Simulation summary

Within DFT (r2SCAN), Si replacing O in bixbyite In₂O₃ (Ia3̄, cubic) (q = +4, Si displaced from the lattice site on relaxation, similar to a vacancy–interstitial complex) is found to have a Si–O distance (4th nearest O among the neighbors of Si and of its original site) of 1.66 angstrom, a stretching constant k(Si–O) for the 4th nearest O among atoms neighboring Si or its starting site of 20.5 eV/Å², a Si–In distance for the 2 nearest In atoms among the neighbors of Si and of its initial site of 2.85 angstrom, a longitudinal force constant between Si and each of the 2 nearest In atoms neighboring it or its starting site of 5.4 eV/Å², an interatomic distance from Si to its 3rd nearest In among the neighbours of Si and of its original site of 2.90 angstrom and a stretching constant k(Si–In) for the 3rd nearest In among atoms neighboring Si or its starting site of 4.2 eV/Å².